Calculated properties

Task: estimate the PBEsol result for CrMoN2 (P63/mmc) (+3.6% biaxial strain in the (0001) plane).
Answer: calculated electronic band gap 0.0 eV

Q: What does PBEsol give for SnGe₃SSe₃ (Pmm2, orthorhombic) (-0.75% uniaxial deformation along [001])?
A: The V/N is 22 Å³/atom.

Q: What does PET-OMat-S (machine-learned potential) give for tetragonal strontium hafnate (I4/mcm, tetragonal)?
A: The V/N is 14 Å³/atom.

Q: What does PBEsol give for HfNi₂ (Immm, orthorhombic) (in the VNi₂ lattice)?
A: The mean nearest-neighbor separation is 2.439 Å and the mean Hf-site bond distance (CN = 12) is 2.511 Å.